Crystal; System; Theory; Remark; Result
V_O near the SiO2/relaxed Si0.25Ge0.75(001) interface; d = 4.0 Å from interface 1 into a-SiO2, local coordination 2 × Si; HSE; "one site in one model; this method missed its lab check"; isotropic part of the 29Si hyperfine tensor at the atom with the largest spin, charge state +1 -1070.2 MHz
low-cristobalite SiO2(101) (single-silanol coverage: 4.9 nm⁻²); "band of the Si-O stretch of OH bonded to Si (mixed with the motion of the slab's own bonds; bend of OH bonded to Si; 6 modes per cell) at the reacting site after the step O-SiMe3* + WF6 → O-WF5* + SiMe3F (earlier: SiMe3(NMe2) binds at O-H and loses NMe2 as HNMe2), cell area 1.6 nm²"; rev-vdW-DF2; "such values missed their lab check in r2SCAN+rVV10; the product may have lower forms"; ω_harm (intensity-weighted mean) 943 cm^-1
β-phase Si3N4(0001) with mixed surface termination, 6.0 NH2 plus 6.0 NH per nm²; etch step (*N)2(*NH)Si(NH2) + HF(g) + H2O(g) → (*N)2SiF(NH2)···*NH2 + H2O(g) (HF adding across the Si-N back bond (to *NH), with H2O as the proton's relay), 1.50 nm² surface cell; r2SCAN+rVV10; not checked against measurements; "total adsorption energy of both molecules before reaction, negative if bound -1.50 eV; net reaction energy including product desorption, relative to the separated reactants 0.50 eV; ΔE_rxn (separated reactants → separated products, most favourable site found) 0.20 eV; reaction energy with products still adsorbed, relative to the separated reactants -0.25 eV"
Au at the Σ11 (113)[1-10] symmetric tilt grain boundary in fcc Cu; one solute atom per 0.85 nm²; GGA-PBEsol; the same calculation in r2SCAN missed its lab check; solute segregation energy to the lowest-energy site from a substitutional site in bulk Cu (negative if bound) -0.26 eV